DFT results

ScK2SbTeS3 (space group Pm)
functional: r2SCAN+rVV10
remark: doubtful: it includes the strain energy of another functional's geometry
energy of mixing ΔE_mix (reference states: K2ScSbTe4 and K2ScSbS4, both in space group P2/m): 42.06 meV/atom